Simulation summary

| crystal | space group | case | functional | remark | calculated band gap [eV] | measured |
|---|---|---|---|---|---|---|
| tetragonal C1 Cr1 N2 V2 | I4/mmm, #139 | - | optB88-vdW | not the ground state | 0.0 | - |
| Sc3UCo6Ge2 | P3m1 | +2% biaxial strain in the (0001) plane | hybrid DFT (HSE06) | - | 0.0 | - |
| trigonal Pt1 S3 Se3 Sn2 | P3m1, #156 | +0.5% strain applied along the [11̄00] axis | HSE06+D3 | - | 1.0 | - |
| InGa6Sb7 | R3 | - | DFT (r2SCAN) | - | 0.3 | - |
| tetragonal F2 Mo1 O1 Tl1 | P4/mmm, #123 | P4/mmm ordering | hybrid DFT (HSE06) | - | 0.0 | - |
| orthorhombic Cu1 Ni1 Y1 | Pmma, #51 | +2% isotropic strain within the (100) plane | hybrid DFT (HSE06) | - | 0.0 | - |
| Au5In2Sn | I4/mmm | - | DFT (r2SCAN) | - | 0.0 | - |
| TiWO5 | Cm | - | DFT-PBEsol | - | 0.8 | - |
| orthorhombic N1 O1 Sb1 | I2₁2₁2₁, #24 | -1.5% strain applied along the [001] axis | DFT (LDA) | - | 1.0 | - |
| trigonal Ba3 F14 Sr1 Zn3 | P31m, #157 | - | TM | - | 4.9 | - |
| cubic Ag7 Cu1 | Fm3̄m, #225 | (100)-plane biaxial strain: +2%, cell clamped out of plane | DFT (r2SCAN) | - | 0.0 | - |
| triclinic C6 F8 O4 | P1̄, #2 | +1.5% strain applied along the [100] axis | DFT (LDA) | - | 3.1 | - |
| Cd4Te3Se | P-43m | +1.6% biaxial strain in the (001) plane | B3LYP | - | 1.6 | - |
| hexagonal Hf3 Ru1 Sb2 Zr3 | P6̄2m, #189 | - | hybrid DFT (HSE06) | - | 0.0 | - |
| rhombohedral Cs2 Hg1 K2 Sb2 | R3̄m, #166 | - | DD-RSH-CAM | - | 1.8 | - |
| Hf3B4 | Immm | at 10 GPa | hybrid DFT (HSE06) | - | 0.0 | - |
| Mg2PbZnS4 | P3m1 | - | SCAN+rVV10 | - | 1.4 | - |
| tetragonal Ta8 W1 | I4/mmm, #139 | under +1.8% shear between [100] and [001] | DFT (r2SCAN) | - | 0.0 | - |
| monoclinic As1 C1 F5 N2 O1 Te2 | P2₁/c, #14 | - | N12 | - | 1.6 | - |
| tetragonal Mo₂N | - | under +3.6% shear between [110] and [001] | hybrid DFT (HSE06) | - | 0.0 | unstrained Mo2N (phase not stated): band gap 0 eV (a metal, no gap) |
| monoclinic Hg1 Li2 S3 Se1 Si1 | Cc, #9 | - | hybrid DFT (HSE06) | - | 2.6 | - |
| 36H-SiC | - | (0001)-plane biaxial strain: -2.25%, cell clamped out of plane | DFT (r2SCAN) | - | 2.1 | unstrained SiC (4H, P63mc): band gap 3.26 eV (below 5 K) |
| orthorhombic Cd1 Ge1 Li2 Se2 Te2 | Fmm2, #42 | - | hybrid DFT (HSE06) | - | 1.4 | - |
| alpha-Ga₂O₃ | - | - | GW (G0W0@PBEsol) | - | 4.6 | band gap 5.1 eV (α, corundum) |